Simulation summary

Rb2MoI4Br2 in I4/mmm was studied in r2SCAN+rVV10, where its formation energy equals -1.3 eV/atom.